Computed values

With r2SCAN+U, we obtain for Tl2YNpCl8 (P2/m) a formation energy of -2.04 eV per atom.
Calculations on C14H15NO3S (P21) with r2SCAN+rVV10 yield a formation energy of -0.18 eV per atom.
With r2SCAN+U+rVV10, we obtain for KMgVCl6 (C2/c) a formation energy of -1.89 eV per atom.
Calculations on LiInAlBr5 (C2/c) with r2SCAN+rVV10 yield a formation energy of -1.24 eV per atom.
With r2SCAN, we obtain for Ac3Re2O10 (C2/m) a formation energy of -2.87 eV per atom.
With r2SCAN, we obtain for Ca4Ag5Sn3 (Cm) a formation energy of -0.48 eV per atom.
With r2SCAN+rVV10, we obtain for C12H15BN2 (P21/m) a formation energy of -0.05 eV per atom.
Calculations on PdTi4S8 (C2/m) with r2SCAN yield a formation energy of -1.41 eV per atom.
With r2SCAN+U, we obtain for YCrUO6 (P-31c) a formation energy of -3.19 eV per atom.
With r2SCAN, we obtain for Hg2OsF8 (P-1) a formation energy of -1.73 eV per atom.
With r2SCAN, we obtain for SrPd2Al3 (Cmcm) a formation energy of -0.74 eV per atom.
Calculations on K4Zn2SnGe (Amm2) with r2SCAN yield a formation energy of -0.23 eV per atom.
Calculations on Sc2TaRu3 (P4/mmm) with r2SCAN yield a formation energy of -0.67 eV per atom.
With r2SCAN+rVV10, we obtain for C14H9Cl3N2OS (P-1) a formation energy of -0.10 eV per atom.
Calculations on Gd3NiGa5 (P-62m) with r2SCAN yield a formation energy of -0.68 eV per atom.
Calculations on ScGaAl2 (P4/mmm) with r2SCAN yield a formation energy of -0.49 eV per atom.